First-principles data

With DFT (LDA), we obtain for Bi substituting for Te (next to 4 Cd) in MgCd2SeTe2 (space group P3m1) (1 in 8) (remark: doubtful: the moment doesn't fit the electron count, so bands are partly filled on this k-mesh) a net spin moment of the cell of 0.556 μB and a largest spin moment on one atom of 0.100 μB.
Calculations on Cd3ZnTe2Se2 (space group Cmm2, No. 35) with DFT-PBEsol yield a mean electron effective mass of 0.06 m_e.
Calculations on the rutile tin(IV) oxide (001) surface (6.5-Å-thick slab) with DFT-PBE yield a mean distance to the nearest neighbour of 2.009 Å, a distance between the film's outermost nuclei of 5.181 Å and a shortest distance between two atoms of 1.991 Å.
With PET-OMat-S (machine-learned potential), we obtain for the point defect B_{C} (next to 6 Ta) in HfTa3C4 (space group Pm-3m, No. 221) (substituted fraction x = 1/16) a substitution energy of -0.12 eV.
Calculations on the SnGe4Si (11-20) surface (space group P3m1, No. 156) (8.3-Å-thick slab passivated with hydrogen) with DFT (LDA) yield an ionization energy of 4.52 eV.
Calculations on Ca2SeSO6 (space group Pmn21, No. 31) with DFT-PBE yield a volume of 14.7 Å³/atom.
Calculations on the (110) surface of Co (space group Fm-3m) (5.0 Å film) with DFT-PBE yield a work function of 4.38 eV. In the lab, Co (fcc, Fm-3m) shows a work function of 5 eV.
Calculations on GeTiO3 (space group P4mm) with DFT-r2SCAN yield a volume of 12.6 Å³/atom.
Calculations on Sb substituting for Se (next to 2 Hf and 1 Zr) in HfZrS2Se2 (space group Pm) (1 in 8) with PBE+D3(BJ) yield a substitution energy of 2.51 eV.
With DFT-PBEsol, we obtain for stannite-type CZGeS a volume of 18.3 Å³/atom.
Calculations on Ta2W2CN3 (space group Fmm2, No. 42) with rSCAN (remark: doubtful: it includes the strain energy of another functional's geometry) yield a formation energy of -0.81 eV/atom.
Calculations on TaMoN2 (space group P-6m2) with DFT-r2SCAN yield a density of states within about 0.4 eV of the Fermi level of 0.430 states/eV per atom.
Calculations on Sb4SeTe5 (space group P-1, No. 2) with PBE+D3(BJ) yield a calculated gap between filled and empty levels of 0.035 eV.
Calculations on the Sr2HfRuO6 (100) surface (space group I4/m, No. 87) (8.4-Å-thick slab) with DFT-PBEsol yield a density of states within about 0.2 eV of the Fermi level of 0.202 states/eV per atom, a spin polarisation near the Fermi level of -92.90 % and a largest spin moment on one atom of 1.004 μB.
Calculations on the point defect Cl_{Br} in cubic dipotassium hexabromoosmate (substituted fraction x = 1/24) with DFT-PBEsol yield a lattice constant a of 10.19 Å, a mean distance from the doped site to its nearest neighbour of 2.334 Å and a change in volume per atom of -0.482 %.
Calculations on the L10 iron palladium (110) surface (space group P4/mmm, No. 123) (3.8-Å-thick slab) with BLYP yield a net magnetic moment of 1.71 μB/atom.